First-principles data

Compound & Symmetry & System & Theory & Remark & Tensile surface stress averaged over directions [N/m] \\
\hline
Mg$_4$YSr$_3$(100) & #123 & top layer half a plane of Mg, then Sr$_3$Y & r2SCAN & - & 0.6 \\
Sc$_2$Te$_3$(001) & #71 & top layer half a plane of Te, then Sc & r2SCAN+rVV10 & - & -0.2 \\
LaTe$_2$(100) & #129 & top layer LaTe$_2$, then LaTe$_2$ & r2SCAN+rVV10 & - & 0.5 \\
GaMnGe(001) & #129 & top layer Ga, then Ge & r2SCAN & - & 2.2 \\
cubic ZrO$_2$(111) & - & top layer O, then Zr & r2SCAN & - & 5.4 \\
Ru$_2$Sc(0001) & #194 & top layer half a plane of Ru, then Sc & r2SCAN & - & 1.3 \\
Au$_2$SrSi$_2$(101) & #139 & top layer half a plane of Sr, then Au & r2SCAN & - & 1.6 \\
Bi$_2$TmO$_4$Cl(001) & #123 & top layer half a plane of Cl, then Bi & r2SCAN & 4f levels left out & 0.2 \\